Ga3AlO6 (Cm)
functional: PBEsol
cell length a: 12.15 Å
b-axis lattice constant: 3.005 Å
unit-cell edge length c: 5.773 Å

SrCaSi (Pnma), neutral vacant strontium site, supercell of 24 atoms
functional: r²SCAN
total spin magnetic moment of the cell: 1.92 μB
largest local spin magnetic moment μ_spin: 0.168 μB

3C-SiC (F-43m), (110) surface, 9.2 Å film, hydrogen-capped
functional: PBEsol
ionisation energy: 5.09 eV

ReWS2Se2 (Pm)
functional: LDA
remark: doubtful: it includes the strain energy of another functional's geometry
enthalpy of mixing ΔH_mix from the R3m end members WSSe and ReSSe: -1.531 meV atom⁻¹